1. NiAs-type scandium monotelluride(10-10) slab: PBEsol work function 3.75 eV
2. SnZnRu4Ta2(111) slab (P4/mmm): r²SCAN work function 4.05 eV
3. Y4ZrRh2N (C2/c), (11-1) surface: PBEsol work function 3.46 eV
4. PtScLi(010) slab (Cmcm): r²SCAN+rVV10 work function 2.89 eV
5. Rh5Si3(041) slab (Pbam): PBEsol work function 5.01 eV
6. AlB2-type scandium diboride(0001) slab: r²SCAN work function 3.26 eV [expt.: ScB2 (P6/mmm): work function 2.8 eV (Richardson value, stabilized emission, A = 4.6 A/cm2/K2, thermionic emission)]
7. Ru2LaAs2(001) slab (I4/mmm): r²SCAN work function 2.19 eV
8. Sc4Ca3O8(001) slab (C2/m): r²SCAN work function 3.10 eV